Computed values

With DFT (PBE), we obtain for HfTiO4 [P-421m] (+1% uniaxial strain along [100], other dimensions held) (remark: doubtful) a CBM effective mass of 3.22 m0.
With PBE+D3(BJ), we obtain for 2H-tin disulfide [P-3m1] (+2% equibiaxial strain in (0001)) an out-of-plane strain normal to (0001) of -1.962 %.
Calculations on Cu4NH [P-43m] (-2.4% equibiaxial strain in (001)) with DFT (PBEsol) yield an E_strain of 1.786 meV atom⁻¹ and a mean biaxial stress (tension positive) of -1.099 GPa.
Calculations on Al4HfGeSi2O14 [Cm] with r2SCAN meta-GGA yield an average nearest-neighbor distance at the 6-coordinate Al site of 2.048 Å.
With rev-vdW-DF2, we obtain for SnVSeTe3 [P3m1] a net magnetic moment μ of 0.16 μ_B/atom.
With TPSS, we obtain for CsBaSb4 [Pm] a DOS within ~0.2 eV of EF of 0.294 states/eV per atom.
Calculations on Ba2ZrTiO6 [Pmm2] (-0.5% biaxial strain in the (010) plane) with DFT (PBE) yield an E_strain of 0.695 meV atom⁻¹ and a mean biaxial stress (tension positive) of -1.307 GPa.
With PET-OMat-S (machine-learned potential), we obtain for Fe2CoPd [P4/mmm] (-4.5% equibiaxial strain in (001)) a cell volume per atom of 12.3 Å³/atom.
Calculations on TiTa3Mo4 [Cmm2] (+1% (010) biaxial strain, out-of-plane dimension fixed) with PET-OMat-S (machine-learned potential) yield an E_strain of 4.651 meV atom⁻¹ and a mean biaxial stress (tension positive) of 4.323 GPa.
With DFT (PBEsol), we obtain for Ca3SnTi2O9 [Cmmm] a formation energy of -2.85 eV/atom.
Calculations on ordered In0.5Ga0.25Al0.25N [P3m1] (-0.8% equibiaxial strain in (0001)) with DFT (PBEsol) yield a hole effective mass (harmonic mean over directions) of 0.257 m0, an E_strain of 1.664 meV atom⁻¹ and a mean biaxial stress (tension positive) of -2.539 GPa.
With r2SCAN meta-GGA, we obtain for TiIr2NbO8 [Cmmm] (at 4 GPa) a computed E_gap of 0.00 eV.